AsNb<sub>5</sub>P<sub>5</sub>Ta in No. 8 (applied [001]–[010] shear of +1.5%) was studied in DFT (PBEsol), where its DOS within ~0.4 eV of E<sub>F</sub> equals 0.257 states/eV per atom, its strain-induced change in total energy equals 2.198 meV atom⁻¹ and its shear stress τ equals 2.979 GPa.
Pb<sub>4</sub>S<sub>4</sub>SeSn<sub>2</sub>Te in No. 38 ((001)-plane biaxial strain: +1%) was studied in SevenNet-0 (machine-learned potential), where its V/N equals 29.6 Å³/atom.
Within MACE-MPA-0 (machine-learned potential), Mn4S2TeSe in P-6m2 (remark: not the ground state) is found to have a Hill shear modulus of 22.89 GPa, an aggregate Young's modulus Y (VRH) of 56.82 GPa, a C<sub>11</sub> of 63.12 GPa, a C<sub>12</sub> of 23.51 GPa, a C<sub>13</sub> of 19.93 GPa and a C<sub>33</sub> of 77.15 GPa.
cubic perovskite MoO<sub>3</sub>Pb in No. 221 (at 6 GPa) was studied in DFT-LDA, where its calculated electronic band gap equals 0.00 eV.
the tantalum titanium vanadium oxide TaTiV<sub>2</sub>O<sub>8</sub> in No. 8 ((001) plane strained biaxially by -3%, remaining dimensions unchanged) was studied in DFT (PBEsol) (remark: doubtful), where its strain-induced change in total energy equals 33.96 meV atom⁻¹.
Within DFT (PBE), the scandium mercury germanide ScHgGe in No. 216 is found to have a ρ of 7.551 g/cm^3, an average nearest-neighbour interatomic distance of 2.832 angstrom, a lattice parameter along the a axis of 6.541 angstrom and a mean Hg-site bond distance (CN = 8) of 2.832 angstrom.
Bi<sub>2</sub>PbSi in No. 156 was studied in DFT (PBEsol), where its average Fermi velocity equals 6.932 10⁵ m/s.
A free-standing 2D crystal of CNb<sub>2</sub>S<sub>2</sub> was studied in DFT (PBE), where its workfunction equals 5.54 eV.